Simulation summary

* monoclinic Hf5 N5 Ti1 (C2/m): r²SCAN modulus of elasticity in shear 139 GPa, Young's modulus E 351 GPa, Poisson coefficient 0.26, mass density 12.4 g/cm^3, bulk modulus 247 GPa, universal anisotropic index 0.03
* orthorhombic Fe2 Pd6 Sb1 (Fmmm): r²SCAN magnetic moment 0.00 μB/atom